orthorhombic V-Pd compound V₄Pd (010) surface (No. 69), 8.5 Å slab
functional: DFT (PBEsol)
work function φ: 4.88 eV

Al (R-3m), (10-10) surface, 10.7 Å film
functional: SCAN+rVV10
work function φ: 4.23 eV
experimental value: Al (phase not stated): work function 4.2 eV (value at 0 K)

cubic Hg-Tl compound HgTl (110) surface (No. 221), 10.6 Å slab
functional: optB86b-vdW
remark: doubtful
work function φ: 3.92 eV

orthorhombic VSnS₄ (vanadium tin sulfide) (No. 74), (110) surface plane, 7.4 Å slab
functional: HSEsol
remark: doubtful
work function φ: 5.88 eV

tetragonal Ta-Co compound TaCo₃ (100) surface (No. 139), 3.6 Å slab
functional: r2SCAN meta-GGA
remark: doubtful
work function φ: 4.16 eV

LiScPdGe (F-43m), (110) surface, 4.4 Å film
functional: HSE06 hybrid DFT
work function φ: 3.13 eV

tetragonal ordered Zr₀.₈Ti₀.₂Zn (110) surface (No. 123), 4.6 Å slab
functional: HSE06 hybrid DFT
work function φ: 4.10 eV

Nb-Au-Ag compound NbAu₂Ag, slab model of the (110) surface, thickness ≈ 8 Å
functional: r2SCAN meta-GGA
work function φ: 4.46 eV

tetragonal YIr₄Ge₆ (yttrium iridium germanide) (No. 121), (100) surface plane, 9.9 Å slab
functional: rev-vdW-DF2
work function φ: 4.79 eV

triclinic Au₃Ge₂ (gold germanide) (No. 2), (010) surface plane, 15.8 Å slab
functional: DFT-LDA
work function φ: 4.70 eV

hexagonal Ag-Cu compound Ag₃Cu (112̄0) surface (No. 187), 7.0 Å slab
functional: r2SCAN meta-GGA
remark: doubtful: the cells may differ in a second way, such as a distortion that only some of them made, so their differences needn't come from the stated change
work function φ: 4.28 eV

orthorhombic WAlO₄ (tungsten aluminum oxide) (No. 65), (010) surface plane, 10.0 Å slab
functional: HSE06 hybrid DFT
remark: doubtful
work function φ: 5.31 eV

Y8RuCu2, (110) film, about 10 Å thick (on the ordered crystal's own axes), with La for the outermost Y
functional: DFT (PBEsol)
work function φ: 3.01 eV

hexagonal TiPdGe (titanium palladium germanide) (No. 187), (112̄0) surface plane, 10.6 Å slab
functional: r2SCAN+rVV10
work function φ: 4.47 eV

rhombohedral V₄C₃ (vanadium carbide) (No. 166), (101̄1) surface plane, 7.5 Å slab
functional: r2SCAN+D3(BJ)-ATM
work function φ: 4.78 eV

Mg-Sc-In compound MgSc₃In₂, slab model of the (101̄0) surface, thickness ≈ 9 Å, indexed as {211} in the underlying cubic cell, Al substituted for the outermost In
functional: DFT-LDA
work function φ: 3.25 eV

rhombohedral Fe-Cu-Al compound FeCu₂Al₄ (0001) surface (No. 166), 13.2 Å slab
functional: MS-B86bl
work function φ: 4.27 eV

orthorhombic GeNiPdSi (100) surface (No. 31), 5.0 Å slab
functional: DFT (PBEsol)
work function φ: 4.53 eV

hexagonal In-Ga-Bi compound InGa₄Bi (112̄0) surface (No. 191), 4.7 Å slab
functional: vdW-DF3-opt2
work function φ: 4.49 eV

BaRh2GaAs (I4mm), (100) surface, 8.4 Å film
functional: DFT (PBEsol)
work function φ: 3.85 eV

hexagonal NbMnAs (niobium manganese arsenide) (No. 189), (101̄0) surface plane, 16.7 Å slab
functional: HSE06 hybrid DFT
remark: not the ground state; doubtful
work function φ: 3.90 eV

rhombohedral Ba-Mg-Ag-Ga compound BaMgAgGa (112̄0) surface (No. 160), 4.7 Å slab
functional: DFT (PBEsol)
work function φ: 3.16 eV

orthorhombic C₄NZr₅ (010) surface (No. 71), 9.3 Å slab
functional: BEEF-vdW
work function φ: 3.69 eV

orthorhombic ZrPtSi₂ (zirconium platinum silicide) (No. 63), (001) surface plane, 5.9 Å slab
functional: HSE06 hybrid DFT
work function φ: 4.24 eV

tetragonal Ta₂WC₃ (tantalum tungsten carbide) (No. 139), (001) surface plane, 6.6 Å slab
functional: HSE03
work function φ: 3.55 eV

Fe3C-type Pt₃Si (001) surface, 13.8 Å slab
functional: BEEF-vdW
work function φ: 5.29 eV

tetragonal Fe-Pt-Cu compound FePtCu₂ (100) surface (No. 119), 3.7 Å slab
functional: r2SCAN meta-GGA
work function φ: 4.69 eV

hexagonal Ba-Ca-Pd compound BaCa₃Pd (101̄0) surface (No. 194), 21.1 Å slab
functional: r2SCAN+SOC
work function φ: 2.49 eV

TiNbFe4 (P-3m1), (10-10) surface, 4.0 Å film
functional: PBEsol+SOC
remark: doubtful
work function φ: 4.25 eV

tetragonal Rh-Co compound RhCo (110) surface (No. 141), 10.2 Å slab
functional: HSE12s
remark: doubtful
work function φ: 4.36 eV

tetragonal YTaGe (yttrium tantalum germanide) (No. 129), (100) surface plane, 4.0 Å slab
functional: HSEsol+SOC
work function φ: 3.39 eV

Ag4Cu3Al (R3m), (11-20) surface, 5.6 Å film
functional: DFT-LDA
work function φ: 4.32 eV